Computed values

With HSE06, we obtain for BaSm2NiO5 (Immm) (remark: 4f levels left out) a calculated minimum direct band gap of 3.87 eV.
Calculations on Ca2NiTaO6 (P21/m) with r²SCAN+U yield a magnitude of the Ta quadrupole coupling constant of 730 MHz and a Ta NQR frequency ν_NQR (highest line) of 151 MHz.